Mg7CdSi4 (P-43m) / SCAN / energy of mixing from Mg2Si and Cd2Si in the Fm-3m structure -6.967 meV/atom